O_ads on Ru(0001) (O₂ dose 3 L, dosing temperature 200 K) was studied in PET-MAD (a learned potential), where its differential adsorption energy of atomic oxygen at the coverage reached equals -2.78 eV and its adsorption energy averaged over all adsorbed O atoms equals -3.28 eV. O/Pt(1 ML)/Ir(111) (30 L O₂ dosed at 200 K) was studied in the mean of r²SCAN and BEEF-vdW, where its differential adsorption energy of atomic oxygen at the coverage reached equals -0.636 eV and its adsorption energy averaged over all adsorbed O atoms equals -0.567 eV. Within BEEF-vdW (VASP), oxygen on a monolayer of Ru on Pt(111), after 24 L of O2 at 350 K is found to have a differential adsorption energy of atomic oxygen at the coverage reached of -2.13 eV and an adsorption energy averaged over all adsorbed O atoms of -2.53 eV.